Computed values

Within r2SCAN+rVV10, 3R-CaSi2 in R-3m is found to have a minimum ħω_p over polarizations of 1.89 eV, a solar absorptivity of a planar surface of 62 %, a Q_LSP (−ε′/ε″) at 633 nm of 0.00 and a reflectance (633 nm) of 40 %. Within r2SCAN+rVV10, Zr2InN in P63/mmc is found to have an average volume per atom of 17.3 A^3/atom. rhombohedral AlCl3F6 in R-3 was studied in HSE06, where its ion-clamped dielectric constant equals 2.00, its wavenumber of the lowest optical phonon at the Γ point equals 93 cm^-1 and its wavenumber of the highest vibrational mode at the Brillouin zone center with TO–LO splitting equals 617 cm^-1. BaAlGe in P63/mmc was studied in r2SCAN+rVV10, harmonic, where its r2SCAN frequency of the lowest optical mode at Γ (negative values denote imaginary frequencies) equals 52 cm^-1, its r2SCAN maximum zone-center phonon frequency without the nonanalytic correction equals 351 cm^-1, its lowest cell-doubling phonon frequency (r2SCAN, negative if imaginary) equals 44 cm^-1, its r²SCAN minimum phonon frequency (negative if imaginary, otherwise set to 0) equals 0 cm^-1, its highest phonon frequency calculated with r2SCAN equals 351 cm^-1 and its average phonon frequency (r2SCAN) equals 151 cm^-1. Within Boltzmann equation in PET-MAD, on a structure that the potential relaxed and DFT didn't, rhombohedral Rb3PSe4 in R3c (temperature: 300) is found to have a directionally averaged lattice contribution to the thermal conductivity at 300 K (MLFF + BTE) of 0.27 W/(m·K), a lattice thermal conductivity along the most conductive direction at 300 K from the Boltzmann transport equation with a machine-learned potential of 0.29 W/(m·K), a MLIP-BTE phonon thermal conductivity at 300 K, minimised over all directions of 0.23 W/(m·K), a lattice thermal conductivity anisotropy ratio κ_max/κ_min at 300 K (BTE, machine-learned potential) of 1.28, an isotropic average of κl at 300 K in the absence of isotopic disorder (MLFF-based Boltzmann transport calculation) of 0.27 W/(m·K) and a mean frequency-normalised phonon linewidth at 300 K from MLIP-based Boltzmann transport of 7.8 %. Within r2SCAN+rVV10, monoclinic YCCl in C2/m is found to have a ΔEf of -1.54 eV/atom. Within PBEsol, ThRu2SiC in Cmcm is found to have a crystal density of 10.18 g/cm3 and a density of states at the Fermi level of 0.39 per eV per atom. trigonal SrHf2N3 in P-3m1 was studied in r2SCAN+rVV10, where its ΔEf equals -1.81 eV/atom. Within r2SCAN+rVV10, tetragonal MgHfN2 in I41/amd is found to have a mh* along the heaviest direction of 0.71 m0, a VB1–VB2 splitting at the VBM of 0.00 eV, a smallest vertical gap to the next band up among states near the conduction band edge of 2.07 eV, a smallest energy separation to the next band among states near the valence band maximum of 0.00 eV and a limited electron density-of-states effective mass of 0.37 m0. Within r2SCAN, Zr2N2Se in P63/mmc is found to have a mh* along the heaviest direction of 0.61 m0, a VB1–VB2 splitting at the VBM of 0.22 eV, a smallest vertical gap to the next band up among states near the conduction band edge of 0.39 eV and a smallest energy separation to the next band among states near the valence band maximum of 0.14 eV. Within r2SCAN, α-SnS in Pnma is found to have a crystal density of 4.90 g/cm3, an E_compound − E_competing phases of -79 meV/atom and a crystal binding energy relative to isolated atoms of 3.60 eV/atom. Experimentally, it has a density of 5.08 g/cm³ (orthorhombic) and a cohesive energy of 682 kJ/mol (heats of formation). orthorhombic Sr2HgF6 in Immm was studied in HSE06, where its calculated bandgap equals 5.04 eV.